Simulation summary

| crystal | system | functional | remark | result |
|---|---|---|---|---|
| 2,2,6,6-tetramethyl-3,5-heptanedione (enol) adsorbed on TiN(111), with a full layer of O in the places of the next N | associative (non-dissociative) adsorption at 0.68 nm⁻² | r2SCAN+rVV10 | an idealized termination; a bond of the surface opens | shortest O_ads–Ti_surf bond distance 1.95 Å; largest C-O bond length change upon adsorption 0.053 Å; largest O-H bond length change upon adsorption -0.048 Å; largest C-C bond length change, adsorbed minus free molecule -0.042 Å |
| gaseous PdBr2 | name: palladium dibromide | B2GP-PLYP-D3(BJ)//ωB97X-D3(BJ) | - | E(triplet) − E(singlet) 0.36 eV |
| C_Si–H complex near the interface between SiO2 and the polar faces of 4H-SiC | 0.8 Å into the 4H-SiC from its (0001) silicon-face interface with SiO2 (interface 1) | r2SCAN | one site in one model; the passivant doesn't stay bonded at the defect; not checked against measurements | binding energy (positive if bound) relative to interstitial H 7.0 Å into the 4H-SiC (Fermi level at mid-gap of 4H-SiC) 2.66 eV |
| reaction H2O* + Cl* → HCl* + OH* on the Cu(111) surface | - | harmonic transition-state theory on r2SCAN+rVV10//rev-vdW-DF2 | the same calculation in rev-vdW-DF2 missed its lab check on barriers | log10 of the forward rate coefficient in s⁻¹ per surface site at 200 °C, for unit coverages of the reactants 0.6; log10 of the forward rate coefficient in s⁻¹ per surface site at 300 °C, for unit coverages of the reactants 2.7; log10 of the forward rate coefficient in s⁻¹ per surface site at 400 °C, for unit coverages of the reactants 4.2; log10 of the reverse rate coefficient in s⁻¹ per surface site at 300 °C, for unit coverages of the reacting species 12.3 |